| Compound | System | Theory | Remark | in-plane IR intensity per cell (x + y) [km/mol] |
|---|---|---|---|---|
| α-cristobalite SiO2(101) with 4.9 single silanols per nm² | band of the Si-O stretch of OH bonded to Si (one mode per cell) at the reacting site after the step O-H* + Ir(EtCp)(cod) → O-Ir(cod)* + EtCpH (cod = 1,5-cyclooctadiene), 1.6 nm² cell | GGA-PBEsol | not checked against measurements; another conformer than in r2SCAN+rVV10; the product may have lower forms; rough, from few k-points | 250 |